Computed values

[r²SCAN] NiRh₃ [Pm3̄m, #221]: largest atomic moment = 1.04 μB, magnetisation = 0.59 T, size of the spin polarisation at Fermi level = 34 %, lead of parallel spins over the best other order = 45.8 meV per magnetic atom